{"compound": "Ti3SnS8", "system": "atomically thin sheet", "method": "PBE", "mean in-plane stiffness (2D Young's modulus) [N/m]": 61.09}
{"compound": "C14 YOs2", "system": "ε_biax = -4.5% in the (0001) plane, all other strains zero", "method": "PBEsol", "density of states within about 0.4 eV of the Fermi energy [states/eV per atom]": 0.720, "E_strained − E_unstrained [meV/atom]": 136.6, "average in-plane stress (tensile positive) [GPa]": -31.07}
{"compound": "TiTaAl2", "space_group": "#123", "method": "PBE", "(ρλ)_c [10⁻¹⁶ Ω m²]": 10.82}
{"compound": "NiAg", "space_group": "#187", "method": "PBE", "theoretical density [g cm⁻³]": 9.611, "average nearest-neighbor distance [Å]": 2.728, "a-axis lattice constant [Å]": 2.733, "c-axis lattice parameter [Å]": 4.450, "mean distance d_avg of the 12 nearest atoms from the Ni site [Å]": 2.730}
{"compound": "HfSnS4", "space_group": "P-3m1", "system": "+1% uniaxial strain along [11-20]", "method": "PET-OMat-S+D3(BJ) (machine-learned potential)", "E_strained − E_unstrained [meV/atom]": 0.912, "uniaxial stress σ (positive in tension) [GPa]": 1.288}
{"compound": "KCuAgI3", "space_group": "#25", "method": "PBEsol", "atomic volume [Å3/atom]": 32.4}
{"compound": "NbS2", "system": "atomically thin sheet", "method": "revPBE", "density of states within about 0.4 eV of the Fermi energy [states/eV per atom]": 0.516}
{"compound": "CdSn3O4", "space_group": "#99", "method": "optB88-vdW", "E_f [eV atom⁻¹]": -1.30}